Simulation summary

According to r2SCAN+rVV10, the ligand transfer F* + Sn(CH3)4 → CH3* + SnF(CH3)3, which hands CH3 to a top Zn atom (originally bonded to 4 F and 1 O) on fluorinated ZnO(10$\bar{1}$0) in the wurtzite structure, 11.9×10¹⁴ F/cm² (cell area 1.34 nm²) (remark: the surface is metastable, as it has a lower form) has a length of the newly formed C-Zn bond in the product of 1.95 Å.